{"formula": "hexagonal close-packed Li", "xc": "optB88-vdW", "calculated band gap [eV]": 0.00, "observed": "Li (phase not stated): band gap = 0 eV (a metal, no gap)"}